According to BEEF-vdW on rev-vdW-DF2 geometries, an ordered monolayer of the sulfonic acid C4H10O3S (R-SO3H → RSO3* + H*, R = butyl, H* on a surface anion) on wurtzite ZnO, clean (10-10) surface (molecular coverage 2.98 nm⁻², 1 per periodic cell) (remark: not checked against measurements) has a SAM formation energy per molecule vs the unfunctionalized surface and gas-phase precursor (negative if exothermic) of -2.83 eV. At the r²SCAN with half a core hole level, the mean spectrum of 8 random O atoms in a-InGaO (In:Ga = 1:2) (quenched structure 3, no defects, broadening of 1 eV, energy axis shifted so the ZnO peak matches experiment) (remark: not checked against measurements; a learned potential made the glass) shows a X-ray absorption cross section at the single peak of the oxygen K edge of 0.96 Mb. At the r²SCAN+rVV10 level, a germanium dangling bond with two Si back-bonds and one Ge back-bond near the SiO2/Si0.5Ge0.5(001) interface, Si0.5Ge0.5 relaxed (1.4 Å into the Si0.5Ge0.5 from interface 1, total charge 0, reaction: Ge-F + H2O → Ge-OH + HF) (remark: one path at one site in one model; not checked against measurements) shows an initial-state energy EIS referenced to the isolated neutral passivated dangling bond and H2O(g) of -0.45 eV, a transition state (TS) energy with the non-interacting neutral passivated defect and H2O gas molecule as the reference of 0.54 eV and a relative energy of the final state (zero = neutral passivated site alone + H2O gas) of -0.25 eV. According to r2SCAN, an O atom (bonded to 2 Ga and 2 Zn; 3.54 Å from the defect) at interstitial H (charge +1; as a hydroxyl; nearest metals Zn at 2.3 Å, Ga at 2.5 Å, In at 2.6 Å, In at 3.4 Å and In at 3.4 Å) in In-Ga-Zn oxide (amorphous, 4:1:1 metal atomic ratio) (remark: such values missed their lab check; a learned potential made the glass; includes a lasting rearrangement of the glass) has a ¹⁷O NMR quadrupolar coupling parameter C_Q of -3.86 MHz and a η (EFG) of 0.69. At the r²SCAN on HSE06 geometries level, N on the B site paired with a missing B atom in h-boron nitride in P63/mmc, hexagonal (at the measured lattice, charge +1, spin 1, about C2v symmetry, nucleus: B with 3 N at 1.43 to 1.46 Å, 2.37 Å from the atom with the most spin, mean of 2 alike) shows a ¹¹B quadrupolar coupling constant CQ of 3.44 MHz and a site spin magnetisation (Voronoi-cell integration) of 0.042 electrons. According to PBEsol, SrZrO3 perovskite (2 Na_Sr + 1 O vacancy per 8 f.u.) (lowest-energy ordering sampled, stress-free Pm structure, pseudocubic axes labeled so that a ≤ b ≤ c) (remark: not checked against measurements; includes local shifts around the defects) has a polar displacement parallel to a averaged over zirconium sites of 0.026 Å, a polar displacement parallel to b averaged over zirconium sites of 0.014 Å and an average Zr polar off-centering along c of 0.000 Å. At the transition-state theory on rev-vdW-DF2 on r²SCAN+rVV10 geometries level, one He atom on free-standing graphene with a four-atom hole (one C and its three neighbours) (remark: not checked against measurements; rough, by a factor of ten or more; no tunnelling) shows a per-pore rate of crossing the membrane barrier as log₁₀(r/s⁻¹), from the free gas at 25 °C and 1 bar of -5.4 and a per-pore rate of crossing the membrane barrier as log₁₀(r/s⁻¹), from the free gas at 400 °C and 1 bar of 1.4. At the PBEsol at r²SCAN's lattice level, a missing O atom paired with a H interstitial defect in cubic yttria (charge +1, C1 symmetry, local vibrational mode: the 3rd highest of 3) (remark: the H fills the vacancy) shows a harmonic vibrational frequency of 827 1/cm. At the PBE0-D3(BJ)//ωB97X-D3(BJ) level, the exchange reaction HfH3Cl(g) + SiH4(g) → HfH4(g) + SiH3Cl(g) (remark: not checked against measurements) shows a H(products) − H(reactants) at 298 K of 137.9 kJ/mol. According to RPBE//r²SCAN+rVV10, the reaction OH(surface) + HBr(g) → Br(surface) + H2O(g) on Br-for-OH exchanged AlN(10-10) at 2.2 per nm², with one OH on each top Al and one H on each top N before the exchange (periodic surface cell, 0.93 nm² in area) (remark: not checked against measurements; the starting surface has a lower form) has an integral reaction energy at this coverage, averaged from zero coverage of -0.01 eV and an average reaction energy from 1.1 per nm² to this coverage of 0.03 eV. According to rev-vdW-DF2, the band of the antisymmetric Hf-O stretch of O bonded to four Hf (mixed with the Hf-O stretch of OH bonded to two Hf; one mode per cell) at the reacting site after the step O-HfCl3* + H2O → O-HfCl2(OH)* + HCl (earlier: HfCl4 binds at O-H and loses Cl as HCl) on hydroxylated m-HfO2(-111) (2.3 terminal OH and 2.3 μ-OH per nm²) (computational cell 1.3 nm² in area) (remark: not checked against measurements; the product may have lower forms; less sure, as it couples to atoms that were held) has an infrared intensity per cell for polarization perpendicular to the surface of 0.1 km/mol. According to HSE06-D3(BJ)//r²SCAN+rVV10, the etch step *AsH2 + *AsH → *As + AsH3(g) (AsH3 forming from AsH2 and a neighbouring AsH; once the site has reacted with 3 HBr) on adsorbate-free In0.5Ga0.5As(110) (simulation box with 1.46 nm² in-plane area) (remark: not checked against measurements; a higher saddle may lie on the way; the alloy is an ordered stand-in; the initial surface may have a lower form; the product's form varies between like surfaces) has a reverse activation barrier with respect to the adsorbed final state of 0.92 eV.